[r²SCAN] wurtzite GaN with Cr on 16.7% of the cation sites, stress-free, one quasi-random Ga40Cr8N48 cell (remark: not checked against measurements): a-axis length = 3.201 angstrom, cell length c = 5.157 angstrom
[LDA] cubic zinc-blende AlN with 12.5% of the cations substituted by Zn and 12.5% by Sn, zero pressure, one Al36Zn6Sn6N48 SQS (remark: not checked against measurements): a-axis length = 4.432 angstrom
[LDA] AlN:Ca,Ti (8.33 and 8.33 cat%, respectively), layered hexagonal structure with the layers fixed flat, epitaxially strained to the (0001) plane of the wurtzite phase at 0% biaxial strain, single Al40Ca4Ti4N48 SQS (remark: not checked against measurements): a-axis length = 3.162 angstrom, cell length c = 4.410 angstrom
[r2SCAN+rVV10] layered hexagonal (held flat) AlN with Zn on 16.7% of the cation sites and Hf on 16.7% of the cation sites, clamped to the wurtzite phase's (0001) plane at 0% biaxial strain, one quasi-random Al32Zn8Hf8N48 cell (remark: not checked against measurements): a-axis length = 3.214 angstrom, cell length c = 4.611 angstrom
[r²SCAN] Zn0.67Mg0.33O in the NaCl (B1) structure with 4.17% aluminum on the metal sites and compensating metal vacancies on 2.08% of them, zero pressure, one Zn29Mg16Al2O48 SQS (remark: not checked against measurements): a-axis length = 4.234 angstrom
[r²SCAN] GaN:Ca,Sn (12.5 and 12.5 cat%, respectively), layered hexagonal structure with the layers fixed flat, zero pressure, one Ga36Ca6Sn6N48 SQS (remark: not checked against measurements): a-axis length = 3.443 angstrom, cell length c = 4.738 angstrom
[LDA] GaN (wurtzite), Cr content 4.17% of cation sites, zero pressure, one Ga46Cr2N48 SQS (remark: not checked against measurements): a-axis length = 3.156 angstrom, cell length c = 5.137 angstrom
[r2SCAN+rVV10] perovskite-phase GdScO3, epitaxial (110) film, in-plane biaxial strain of +2%, orthorhombic Pnma, pseudocubic cell with a ≤ b (remark: not checked against measurements): unit-cell dimension a = 3.930 angstrom, unit-cell edge length b = 3.930 angstrom, unit-cell dimension c = 4.028 angstrom, formula unit volume Vfu = 62.15 Å³, average inter-octahedral bond angle at the shared anions = 141.1 deg, maximum angular distortion of the unit cell from 90° = 2.9 deg
[LDA] Mn-doped zinc-blende ZnO (8.33% of cations replaced), zero pressure, one Zn44Mn4O48 SQS (remark: not checked against measurements): a-axis length = 4.502 angstrom
[r²SCAN] polar orthorhombic (Pca21) HfO2 with Mg on 6.25% of the cation sites and W on 6.25% of the cation sites, stress-free, one quasi-random Hf28Mg2W2O64 cell (remark: not checked against measurements): a-axis length = 5.243 angstrom, cell parameter b = 5.009 angstrom, cell length c = 5.048 angstrom
[r2SCAN+rVV10] Zn/Mo co-doped rocksalt AlN with 25% Zn and 8.33% Mo on the cation sites, zero pressure, one Al32Zn12Mo4N48 SQS (remark: not checked against measurements): a-axis length = 4.146 angstrom
[LDA] layered hexagonal (held flat) GaN with Mg on 8.33% of the cation sites and Sn on 8.33% of the cation sites, stress-free, one quasi-random Ga40Mg4Sn4N48 cell (remark: not checked against measurements): a-axis length = 3.330 angstrom, cell length c = 4.653 angstrom